Simulation summary

Ge2 Nb5 Sb1 (#140), point defect H_i^0, 32-atom supercell
functional: HISS
near-Fermi-level density of states (DOS, window half-width ≈ 0.4 eV): 0.420 states/eV per atom